Computed values

As on the S site (site 1 of 3) in trigonal ordered ZrS1.5Se0.5 (#156) (As doping level: 8.33%) was studied in DFT (LDA) (remark: doubtful), where its total magnetization of the cell equals 0.147 Bohr magnetons and its largest atomic spin magnetic moment equals 0.042 Bohr magnetons.
Mg on the Li site in trigonal RbLi2H3 (#164) (on 1 of 8 sublattice sites) was studied in DFT-PBE (remark: doubtful), where its total magnetization of the cell equals 0.218 Bohr magnetons and its largest atomic spin magnetic moment equals 0.009 Bohr magnetons.
Within rSCAN, Te on the P site in zinc-blende AlP (on 1 of 16 sublattice sites) (remark: doubtful) is found to have a total magnetization of the cell of 0.110 Bohr magnetons and a largest atomic spin magnetic moment of 0.002 Bohr magnetons.
Pb on the Cr site in tetragonal CdCr2Se4 (#141) (on 1 of 8 sublattice sites) was studied in DFT-PBEsol, where its total magnetization of the cell equals 20 Bohr magnetons and its largest atomic spin magnetic moment equals 2.973 Bohr magnetons.
A neutral Ru-site vacancy in hexagonal KBa3Ru2O9 (#194) (30 atoms per supercell) was studied in DFT-r2SCAN (remark: doubtful: the moment doesn't fit the electron count, so bands are partly filled on this k-mesh), where its total magnetization of the cell equals 7.874 Bohr magnetons and its largest atomic spin magnetic moment equals 1.175 Bohr magnetons.
Within DFT-PBE, Ga substituting for Sn in SnO2 (P3121) (11.1% Ga) is found to have a total magnetization of the cell of 1 Bohr magnetons and a largest atomic spin magnetic moment of 0.197 Bohr magnetons.
In on the Si site in willemite-II Si3N4 (on 1 of 12 sublattice sites) was studied in SCAN, where its total magnetization of the cell equals 1 Bohr magnetons and its largest atomic spin magnetic moment equals 0.094 Bohr magnetons.
Sb substituting for Se in Cd2SSe (R3m) (1 in 7) was studied in DFT-PBE (remark: doubtful: the moment doesn't fit the electron count, so bands are partly filled on this k-mesh), where its total magnetization of the cell equals 0.857 Bohr magnetons and its largest atomic spin magnetic moment equals 0.166 Bohr magnetons.
A neutral Ti-site vacancy in orthorhombic Ba4Ti2PtO10 (#64) (34 atoms per supercell) was studied in DFT-PBE, where its total magnetization of the cell equals 4 Bohr magnetons and its largest atomic spin magnetic moment equals 0.616 Bohr magnetons.
Se on the I site (next to 6 Na) in cubic ordered K0.25Na0.75I (#221) (on 1 of 16 sublattice sites) was studied in optB88-vdW, where its total magnetization of the cell equals 1 Bohr magnetons and its largest atomic spin magnetic moment equals 0.738 Bohr magnetons.
N on the O site (next to 3 Cd and 1 Sn) in inverse spinel Cd2SnO4 (#74) (on 1 of 16 sublattice sites) was studied in DFT-PBEsol (remark: doubtful: the moment doesn't fit the electron count, so bands are partly filled on this k-mesh), where its total magnetization of the cell equals 1.109 Bohr magnetons and its largest atomic spin magnetic moment equals 0.443 Bohr magnetons.
As substituting for O (next to 1 Al and 2 Nb) in AlNbO4 (Cmmm) (1 in 16) was studied in LAK, where its total magnetization of the cell equals 1 Bohr magnetons and its largest atomic spin magnetic moment equals 0.414 Bohr magnetons.
Within SCC-DFTB+LJ (tight binding), a neutral monovacancy (site 2 of 2) in graphite (C) (#194) (36 atoms per supercell) (remark: doubtful: the moment doesn't fit the electron count, so bands are partly filled on this k-mesh) is found to have a total magnetization of the cell of 1.63 Bohr magnetons and a largest atomic spin magnetic moment of 0.389 Bohr magnetons.
B on the Si site in orthorhombic SiO2 (#70) (on 1 of 12 sublattice sites) was studied in DFT-PBE, where its total magnetization of the cell equals 1 Bohr magnetons and its largest atomic spin magnetic moment equals 0.263 Bohr magnetons.
A neutral F-site vacancy (next to 2 Mn and 1 Zn) in orthorhombic MnZnF4 (#65) (24 atoms per supercell) was studied in DFT-PBE, where its total magnetization of the cell equals 19 Bohr magnetons and its largest atomic spin magnetic moment equals 4.563 Bohr magnetons.
Sn on the Sb site in tetragonal ordered GaP0.25As0.5Sb0.25 (#82) (on 1 of 4 sublattice sites) was studied in DFT-PBEsol (remark: doubtful), where its total magnetization of the cell equals 0.215 Bohr magnetons and its largest atomic spin magnetic moment equals 0.046 Bohr magnetons.